DFT-HSE06 gives interstitial hydrogen near the interface between HfO₂ and Ge(001) (0.2 Å into the Ge from interface 1, the upper (001) face of Ge against HfO2, bonded to 1 O at charge +1, bonded to 1 O at charge -1) (remark: one site in one model; one charge is only metastable; includes a wider rearrangement of the stack; the H stays a proton, with its electrons on the stack's own atoms; this method missed its lab check; includes rebonding) a configuration coordinate displacement ΔQ for the +1/-1 transition of 25.2 amu^½ Å.
HISS predicts that the divacancy in Ge (net spin 1 μB at charge -1 and 2 μB at charge -2) (remark: the spin is unsure) has a configuration coordinate displacement ΔQ for the -1/-2 transition of 3.29 amu^½ Å and a maximum displacement of any atom between the q = -1 and q = -2 geometries of 0.30 Å.
DFT-HSE06 gives an In dopant on a Ga site next to a vacant Ga site in GaN (net spin 2 μB at charge -1 and 1 μB at charge -2, in a metastable form at charge -2) a configuration coordinate displacement ΔQ for the -1/-2 transition of 1.64 amu^½ Å and a maximum displacement of any atom between the q = -1 and q = -2 geometries of 0.10 Å.
DFT-r2SCAN gives a Be dopant on a Si site next to a Cl dopant on a C site in 4H-SiC (on the hexagonal site of C and the quasi-cubic site of Si, net spin 1 μB at charge 0 and 0 μB at charge -1) (remark: depends on the cell's size) a configuration coordinate displacement ΔQ for the 0/-1 transition of 1.00 amu^½ Å and a maximum displacement of any atom between the q = 0 and q = -1 geometries of 0.14 Å.